1. amorphous SiO2 between Pt(111) electrodes, O atom (bonded to 2 Si at 1.61 Å with an angle of 144°; 5.1 Å into the amorphous SiO2 from the electrode's outer plane) in a stack: LAK ΔSCF on r2SCAN geometries (remark: atoms' shifts narrowly missed their lab check; one small model of the interface; the stack has a lower, rebuilt form; the oxide's binding energies are probably too high) Fermi-level-referenced O 1s binding energy (calibrated with one measured line) 532.38 eV
2. tetragonal tungsten disilicide (I4/mmm), In-on-Si substitution (In(Si)): optB86b-vdW on r2SCAN geometries (remark: not checked against measurements; may not be converged with the cell's size) solution energy of In relative to bulk In and bulk Si 2.27 eV
3. In2O3 in the amorphous phase, In atom (bonded to 5 O at 2.08 to 2.24 Å), pristine, quenched model 2: DFT (r2SCAN) (remark: such values missed their lab check, which had only other elements; a learned potential made the glass) ¹¹⁵In quadrupolar coupling constant C_Q 367 MHz, asymmetry parameter of the nuclear quadrupole interaction 0.28
4. gas-phase ligand-exchange reaction TaCl5 + BH3 → TaHCl4 + BH2Cl: collision-limit rate theory on PBE0-D3(BJ)//ωB97X-D3(BJ) (remark: not checked against measurements; no saddle was found, and the real rate may be far lower) common logarithm of an upper bound on the second-order rate coefficient in cm³ molecule⁻¹ s⁻¹ at 100 °C in the infinite-pressure limit -10.6, common logarithm of an upper bound on the second-order rate coefficient in cm³ molecule⁻¹ s⁻¹ at 200 °C in the infinite-pressure limit -10.0, common logarithm of an upper bound on the second-order rate coefficient in cm³ molecule⁻¹ s⁻¹ at 300 °C in the infinite-pressure limit -9.7, common logarithm of an upper bound on the second-order rate coefficient in cm³ molecule⁻¹ s⁻¹ at 400 °C in the infinite-pressure limit -9.5
5. amorphous HfO2 with 6.7×10¹⁴ OH/cm², (cyclopentadienyl)tris(dimethylamido)hafnium adsorbed on a full inhibitor layer of acetylacetone (enol) (bound by Hacac + OH* → C5H7O2* + H2O; 3.3 per nm²), less one molecule per cell,, 1.19 nm² surface unit cell: ωB97M-V//r2SCAN+rVV10 (remark: not checked against measurements; one patch of a glass that a learned potential made) molecular adsorption energy (negative if bound) -0.83 eV
6. the gas-phase dissociative electron attachment e⁻ + BMe(NH3) → B(NH3) + CH3⁻: B2GP-PLYP-D3(BJ)//ωB97X-D3(BJ) (remark: not checked against measurements) thermochemical onset at 0 K 3.70 eV
7. AbA BcB CaC AbA homostructure of 4 MoS2 monolayers, stacking written from the bottom layer up, anion sites capitalized, field-effect doping with two symmetric gates, 300 K electronic temperature, no relaxation upon doping: rev-vdW-DF2 (remark: not checked against measurements) fraction of free carriers localised on layer 3 from the bottom at a hole concentration of 1×10¹³ cm⁻² 0.46, fraction of free carriers localised on layer 4 from the bottom at a hole concentration of 1×10¹³ cm⁻² 0.21, fraction of free carriers localised on layer 1 from the bottom at a hole concentration of 0.3×10¹³ cm⁻² 0.04, fraction of free carriers localised on layer 2 from the bottom at a hole concentration of 0.3×10¹³ cm⁻² 0.26, fraction of free carriers localised on layer 3 from the bottom at a hole concentration of 0.3×10¹³ cm⁻² 0.49, fraction of free carriers localised on layer 4 from the bottom at a hole concentration of 0.3×10¹³ cm⁻² 0.20
8. the reaction Ru(Me-amd)2(CO)2* + O* → Ru(CH3NC(CH3)NCH2)(Me-amd)(CO)2* + OH* on Ru(0001), Me-amd: N,N'-dimethylacetamidinate: optB88-vdW//rev-vdW-DF2 (remark: the same calculation in rev-vdW-DF2 missed its lab check) activation energy relative to the separately adsorbed reactants 1.71 eV
9. amorphous phase of In-Ga-Zn-O with 3:1:1 cation stoichiometry, Zn atom (bonded to 4 O; 2.89 Å from the defect) at interstitial H (charge -1; as H on metal; nearest metals In at 1.9 Å, In at 2.0 Å, In at 2.7 Å, Zn at 2.9 Å and In at 3.2 Å): LAK on r2SCAN geometries (remark: such values missed their lab check; a learned potential made the glass; usually not the lowest form at this charge; includes a lasting rearrangement of the glass) ⁶⁷Zn NMR quadrupolar coupling parameter C_Q 16.3 MHz
10. SiCl(CH3)3* → SiCl(CH3)2* + CH3* on Mo(110): rev-vdW-DF2 (remark: this method missed its lab check; the path may rise further; only an estimate, as no saddle converged; a reactant or product has no intact minimum; further bonds break past the saddle) reaction barrier measured from the adsorbed reactant 0.42 eV, apparent activation barrier, referenced to the gas-phase reactant -0.26 eV
11. gas-phase reaction Mo(OtBu)4 → Mo(OtBu)3 + OtBu: PBE0-D3(BJ) (remark: not checked against measurements; a ground state's spin is unsure) ΔH_diss(298 K) of the bond 298.5 kJ/mol, reaction entropy change at 298 K, 1 bar 203 J/(mol K)
12. amorphous indium zinc oxide with an atomic In:Zn ratio of 1:3, Zn atom (bonded to 4 O; 3.45 Å from the defect) at an O vacancy holding one H (charge +1; as H on metal; the missing O was bonded to 1 In and 3 Zn; nearest metals Zn at 1.9 Å, In at 2.1 Å, Zn at 2.3 Å, Zn at 2.8 Å and Zn at 3.2 Å): LAK on r2SCAN geometries (remark: such values missed their lab check; a learned potential made the glass) ⁶⁷Zn NMR quadrupolar coupling parameter C_Q 38.7 MHz
13. amorphous phase of In-Ga-Zn-O with 2:1:3 cation stoichiometry, O atom (neighbours Zn at 1.99 Å (which has 4 O), In at 2.17 Å (5 O), In at 2.17 Å (6 O), In at 2.22 Å (4 O); 2.69 Å from the defect) at an O vacancy holding one H (charge 0; as H on metal; the missing O was bonded to 3 In and 1 Zn; nearest metals In at 2.0 Å, In at 2.1 Å, Zn at 2.4 Å, Zn at 3.2 Å and Zn at 3.2 Å): HSE06 on r2SCAN geometries (remark: not checked against measurements; a learned potential made the glass; it may ionize in a larger cell; this form is never the stable one in HSE06) Fermi contact coupling A_iso of ¹⁷O -107 MHz, smallest-magnitude ¹⁷O A-tensor principal component -94.0 MHz, ¹⁷O hyperfine coupling Ayy (intermediate-magnitude principal value) -95.0 MHz, largest-magnitude principal value of the ¹⁷O hyperfine tensor -131 MHz
14. reaction Al(hfac)I* → Al(hfac)* + I* on Al-terminated θ-CuAl2(001), hfac: hexafluoroacetylacetonate: harmonic transition-state theory on r2SCAN+rVV10//rev-vdW-DF2 (remark: the same calculation in rev-vdW-DF2 missed its lab check on barriers) log10(k1/s⁻¹), forward step, T = 200 °C 4.2, log10(k1/s⁻¹), forward step, T = 300 °C 5.8, log10(k1/s⁻¹), forward step, T = 400 °C 6.9, log10 of the reverse reaction rate per site in s⁻¹ at unit coverages and 300 °C 9.2
15. HfO2/In-terminated InP(001), O atom (bonded to 2 Hf at 2.02 to 2.27 Å and 1 In at 2.17 Å; 1.6 Å into the amorphous HfO2 from the interface) in a stack: r2SCAN ΔSCF on HSE06 geometries (remark: atoms' shifts narrowly missed their lab check; one small model of the interface) O 1s CLS vs. mean BE inside a-HfO2 -0.17 eV
16. N diffusing outward at the Ir(111) surface, N adlayer at 5.2 at./nm² (3 at./cell), only the most weakly held atom starting below the surface, from its energetically preferred site within a depth of 2.15 Å to its preferred surface site: r2SCAN+rVV10 on rescaled rev-vdW-DF2 geometries (remark: not checked against measurements) ZPE-uncorrected overall barrier 0.57 eV
17. the reaction Ti(CH3CH(CH3)O)* → Ti* + CH3CH(CH3)O* on Al-terminated γ-TiAl(110): harmonic transition-state theory on r2SCAN+rVV10//rev-vdW-DF2 (remark: the same calculation in rev-vdW-DF2 missed its lab check on barriers; the energy of spin polarization is rev-vdW-DF2's; the slab's lower magnetic state isn't used) log10(k1/s⁻¹), forward step, T = 200 °C 0.3, log10(k1/s⁻¹), forward step, T = 300 °C 2.5, log10(k1/s⁻¹), forward step, T = 400 °C 4.0, log10 of the reverse reaction rate per site in s⁻¹ at unit coverages and 300 °C 8.9
18. gas-phase electron-impact dissociative ionization RhOF2 + e⁻ → F⁺ + RhOF + 2e⁻: r2SCAN-D4//ωB97X-D3(BJ) (remark: not checked against measurements) thermochemical onset at 0 K 21.40 eV
19. H-terminated Si(001)-(2×1) with nonrebonded SB steps, reaction BCl3(g) + H* → BCl2* + HCl(g) (exchange with a surface group; the two bonds swap partners) at a surface Si atom at a step's edge, surface cell area 4.73 nm²: r2SCAN+rVV10 product-state bond length of the newly formed B–Si bond 2.00 Å
20. 2H-molybdenum diselenide, B in an interstitial position (B(i)): r2SCAN+rVV10 net atomic charge of B from Bader analysis, defect charge state +1 -0.06 e, net atomic charge of B from Bader analysis, defect charge state 0 -0.04 e, net atomic charge of B from Bader analysis, defect charge state -1 -0.01 e
21. amorphous phase of In-Ga-Zn-O with 1:1:4 cation stoichiometry, O atom (bonded to 1 In, 1 Ga and 1 Zn at 1.79 to 2.11 Å), pristine, quenched model 1: LAK on r2SCAN geometries (remark: such values missed their lab check; a learned potential made the glass) ¹⁷O NMR quadrupolar coupling parameter C_Q -4.53 MHz
22. SiH3F(ads) on TaSi2(10-12) with Si termination: r2SCAN+rVV10//rev-vdW-DF2 (remark: the same calculation in rev-vdW-DF2 missed its lab check; some starts fell apart, so it may be short-lived) E_ads (negative if bound) -1.11 eV, ΔE_form with HF, SiH4 and H2 gases as the energy reference -2.26 eV
23. Si-C bond breaking in the Si(CH2SiH3)2(OH)-CH2SiH3 model cluster for SiC or SiCO (etchant: HF, solvent: water), 1 M etchant, +3 explicit H2O, dissociative route: r2SCAN-D4/SMD//B3LYP-D4 (remark: this method missed its lab check) ΔG‡(25 °C, largest rise from reactants or any earlier minimum) 134.6 kJ/mol, log₁₀(k_TST/s⁻¹) per bond (25 °C, [etchant] = 1 M) -10.8
24. a-Si3N4 with coverages of 4.3 nm⁻² for F and 4.3 nm⁻² for NH, etch step (*N)2SiF2 + CF4(g) → (*N)SiF3 + *N(CF3) (CF4 breaking the Si-N back bond; once the site has reacted with 1 HF), Si site with initial bond lengths Si-F 1.58, 1.58 Å and Si-N 1.72, 1.74 Å, breaking the 1.72 Å bond, 1.16 nm² cell: r2SCAN+rVV10 (remark: one patch of a glass that a learned potential made; one site of one small amorphous model; the surface is metastable, as it has a lower form) transition-state Hirshfeld charge of the reacting silicon atom 0.51 e, transition-state Hirshfeld charge of the reacting carbon atom 0.39 e, transition-state Hirshfeld charge of the reacting fluorine atom -0.19 e